{"compound": "potassium lanthanum neptunium telluride (K2LaNpTe4)", "space_group": "P2/m, #10", "method": "DFT-HSE06", "calculated least direct gap [eV]": 1.61}